Simulation summary

According to r2SCAN with spin–orbit coupling, V4Fe3Co (No. 123) has an orbital moment of Co for c-axis magnetisation of 0.035 Bohr magnetons and an orbital moment of Co for a-axis magnetisation of 0.037 Bohr magnetons.
According to r2SCAN+rVV10, BiNiTe (P3m1) has an absorptive part of the interband relative permittivity at 0.5 eV of 29, an absorptive part of the interband relative permittivity at 0.75 eV of 31, an absorptive part of the interband relative permittivity at 1 eV of 29, an absorptive part of the interband relative permittivity at 1.25 eV of 27, an absorptive part of the interband relative permittivity at 1.5 eV of 25 and an absorptive part of the interband relative permittivity at 2 eV of 25.
According to r2SCAN meta-GGA, AgBi2TeO8 (C2/m) has a reflectance at 450 nm of 15 %, a reflectance at 550 nm of 18 %, a reflectance at 633 nm of 17 % and a reflectance at 650 nm of 18 %.
At the r2SCAN meta-GGA level, Mg2Au8Sb (No. 12) shows an occupation n_5d per Au atom of 9.8, a band center ε_5d − EF of occupied Au states of -4.64 eV, an occupation n_5s per Sb atom of 1.9, a band center ε_5s − EF of occupied Sb states of -9.32 eV, an occupation n_5p per Sb atom of 3.5 and a band center ε_5p − EF of occupied Sb states of -4.03 eV.
According to r2SCAN meta-GGA, V3Ir2Pt3 (No. 71) has a magnetic polarization J of 0.064 T and a spin polarization P at the Fermi energy of 19 %.
According to r2SCAN meta-GGA, CsTl2Sc3F12 (R-3m) has a computed bandgap energy of 5.8 eV.
According to r2SCAN meta-GGA, Pt3Cu4Au (No. 139) has a mean Bader charge on platinum atoms of -0.43 e, a mean Bader charge on copper atoms of 0.40 e and a mean Bader charge on gold atoms of -0.30 e.
According to r2SCAN meta-GGA, V2Pd6Cu (No. 69) has a normalized volume derivative of the magnetic moment, (V/M)(dM/dV) of 1.32 and a B of 177 GPa.
According to r2SCAN+rVV10, C13H16N4O7 (No. 2) has a volume of 9 Å^3/atom.
According to r2SCAN meta-GGA, La2CuTiS5 (No. 36) has an energy offset ΔE to the next same-spin valence band of 0.00 eV.
At the r2SCAN+rVV10 level, C14H13AgClN5O4 (No. 11) shows a m*h,b of 1.1 m_e and an effective hole mass 7° away from the [101] direction of 28 m_e.
At the r2SCAN meta-GGA level, Rb2Ba2NpO6 (No. 12) shows a closest Np–O contact distance of 2.07 Å, a closest Ba–O contact distance of 2.63 Å and a closest Rb–O contact distance of 2.86 Å.
At the HSE06 hybrid DFT level, BaYF5 (No. 11) shows a computed bandgap energy of 8.8 eV.
According to r2SCAN meta-GGA, Sr2ScPd3Sb4 (No. 115) has a modulus of rigidity of 21.9 GPa, an elastic modulus of 59.8 GPa, a ν of 0.37, a mass density of 6.95 g/cm3, a B of 74.3 GPa and a universal anisotropy index A^U of 0.15.
According to r2SCAN+rVV10, BSeS (No. 2) has a stiffness coefficient c11 of 21.2 GPa, a stiffness coefficient c12 of 2.2 GPa, a stiffness coefficient c13 of 18.4 GPa, a stiffness coefficient c22 of 24.8 GPa, a stiffness coefficient c23 of 1.8 GPa and a stiffness coefficient c33 of 88.5 GPa.
According to r2SCAN+rVV10, Rb3NaAu2P2 (No. 6) has a m*h,b of 1.9 m_e, an effective hole mass 15° away from the [101] direction of 2.5 m_e and an effective hole mass 16° away from the [10−1] direction of 5.5 m_e.